VKSe₂ (001) (space group C2/c), 10.4 Å thick film; PBEsol; surface energy 0.76 J/m2
PtLaGe (110) (space group I4₁md), 6.1 Å thick film; PBE; surface energy 0.97 J/m2
alpha′-Ag3In (space group Pm-3m), (111) surface, 7.3 Å film; r²SCAN+SOC (remark: doubtful: it includes the strain energy of another functional's geometry); surface energy 0.74 J/m2
LaCuOS (space group P4/nmm), (100) surface, 8.0 Å film; PBEsol+U+D3 (remark: doubtful: it includes the strain energy of another functional's geometry); surface energy 1.24 J/m2
MoTa (100) (space group Cmmm), 11.2 Å thick film; PBEsol; surface energy 3.58 J/m2
PbSiGe₂ (112̄0) (space group P3m1), 6.3 Å thick film; MACE-MPA-0 (machine-learned potential); surface energy 0.60 J/m2
4H-Ag (space group P63/mmc), (0001) surface, 7.0 Å film; PBE+D3(BJ) (remark: doubtful: it includes the strain energy of another functional's geometry); surface energy 1.38 J/m2 [experiment: Ag (Fm-3m): mean surface energy 1.14 J/m² (crystal-vapour)]
H-LaBO3 (space group P21/m), (010) surface, 10.3 Å film; PW91 (remark: doubtful: it includes the strain energy of another functional's geometry); surface energy 0.98 J/m2
Pb₃C₂Ge (112̄0) (space group P3m1), 8.0 Å thick film; PET-OMAD-S (machine-learned potential); surface energy 0.60 J/m2
In₅As₃Sb₂ (100) (space group I4̄m2), 8.9 Å thick film; PBEsol; surface energy 0.48 J/m2
corundum-type indium sulfide (0001), 11.7 Å thick film; PBE+D3(BJ) (remark: doubtful: it includes the strain energy of another functional's geometry); surface energy 0.35 J/m2
yttrium chromite (100) (space group Pnma), 8.3 Å thick film; PET-OMat-S (machine-learned potential) (remark: not the ground state); surface energy 1.49 J/m2
Si₅C₂Ge₃ (100) (space group I4̄m2), 7.2 Å thick film; vdW-DF-cx (remark: doubtful: it includes the strain energy of another functional's geometry); surface energy 1.26 J/m2
WNbCN (112̄0) (space group P3m1), 4.4 Å thick film; PET-MAD-S 1.6 (machine-learned potential); surface energy 3.34 J/m2
CuAgLi₄Sb₂ (112̄0) (space group R3m), 4.6 Å thick film; r²SCAN+D4; surface energy 0.60 J/m2
hexagonal WSi2 (space group P6222), (0001) surface, 4.4 Å film; PBE (remark: doubtful: it includes the strain energy of another functional's geometry); surface energy 2.09 J/m2
cobalt(II) selenide (112̄0) (space group P6₃/mmc), 3.5 Å thick film; PBEsol; surface energy 0.16 J/m2
HfTiSi4 (space group Amm2), (010) surface, 7.2 Å film; r2SCAN (remark: doubtful: it includes the strain energy of another functional's geometry); surface energy 2.05 J/m2
Ni₂GeSi (010) (space group Pmc2₁), 11.2 Å thick film; LDA; surface energy 2.38 J/m2
δ′-dititanium nitride (001), 13.2 Å thick film; PET-OMat-S (machine-learned potential); surface energy 1.85 J/m2
InTe (space group Fm-3m), (001) surface, 12.6 Å film; PBE; surface energy 0.15 J/m2
Pt2Mo-type VNi2 (space group Immm), (001) surface, 3.7 Å film; PBEsol (remark: doubtful: it includes the strain energy of another functional's geometry); surface energy 3.14 J/m2
AlInN₂ (110) (space group I4̄2d), 9.9 Å thick film; MACE-MPA-0 (machine-learned potential); surface energy 1.69 J/m2
V2B3 (space group Cmcm), (001) surface, 10.4 Å film; PET-OMat-S (machine-learned potential); surface energy 3.64 J/m2
orthorhombic zinc germanium nitride (010) (space group Pna2₁), 12.8 Å thick film; PBEsol; surface energy 1.80 J/m2
fcc lead (001), 9.8 Å thick film; PBEsol; surface energy 0.39 J/m2 [experiment: Pb (fcc, Fm-3m): mean surface energy 0.61 J/m² (best value, extrapolated to 0 K)]
Cd₃S₂Se (010) (space group Imm2), 18.8 Å thick film; Stillinger-Weber (force field); surface energy 0.90 J/m2
ZnMn (110) (space group Pm3̄m), 4.2 Å thick film; WC (remark: not the ground state; doubtful: it includes the strain energy of another functional's geometry); surface energy 1.79 J/m2
Ga2BSbAs2 (space group P3m1), (11-20) surface, 3.9 Å film; r2SCAN; surface energy 0.59 J/m2
Nb3Mo4 (space group C2/m), (110) surface, 13.1 Å film; PET-MAD-S 1.6 (machine-learned potential); surface energy 2.74 J/m2
IGZO (112̄0) (space group R3m), 4.9 Å thick film; vdW-DF-cx; surface energy 1.44 J/m2
Cu2Sb (space group P4/nmm), (001) surface, 12.3 Å film; PBE+D3(BJ) (remark: doubtful: it includes the strain energy of another functional's geometry); surface energy 1.00 J/m2